Simulation summary

Crystal & Symmetry & Case & Theory & Remark & ¹H principal hyperfine coupling constant (smallest in magnitude) [MHz] & ¹H hyperfine parameter A2 (principal values ordered by magnitude) [MHz] & Largest-magnitude principal value of the ¹H hyperfine tensor [MHz] \\
\hline
polar orthorhombic HfO2 & Pca21, no. 29 & H interstitial adjacent to Al incorporated on the Hf sublattice, charge +1, spin 1/2, about C1 symmetry, nucleus: H with 1 O at 0.98 Å and 1 Hf at 2.45 Å, part of the defect, 3.33 Å from the atom with the most spin & HSE06 & a lower, rearranged state exists; the electron may be partly the host's own & -0.30 & -3.00 & 4.17 \\